Compound & System & Theory & Remark & Result \\
\hline
densified amorphous SiO2 & one Xe atom & r2SCAN on r2SCAN+rVV10 geometries & not checked against measurements; the glass is a bond-switching model & median E$_{a}$ for permeation (highest transition state on the easiest route through the glass vs. the free gas, n = 5 cells) 4.95 eV; overall diffusion barrier along the optimal minimum-energy path (MEP) through the glass, referenced to the lowest-energy site (5-cell median) 3.91 eV \\
low-k organosilicate glass (SiCOH) with a 2:3 CH3:Si ratio (Si$_{27}$C$_{18}$O$_{45}$H$_{54}$ supercell) & one N2 molecule, bottleneck geometry for a single cell: centre to nearest atom of the empty glass 1.9 Å, shortest guest–glass separation N···H 2.29 Å & PBE0-D3(BJ) on r2SCAN+rVV10 geometries & not checked against measurements; the glass is a bond-switching model & energy barrier for permeation from the gas phase to the highest saddle point on the most favourable path through the glass 0.54 eV; E$_{a}$ for diffusion (highest transition state on the easiest route through the glass vs. the most stable site) 0.70 eV \\